Simulation summary

Within r2SCAN, ZnH4C4O4 (space group #5) is found to have a gap slope with pressure of -86.0 meV/GPa, a theoretical gap slope with log volume of 1.42 eV, a theoretical least direct gap slope with log volume of 0.35 eV and a hydrostatic bulk modulus of 16.6 GPa.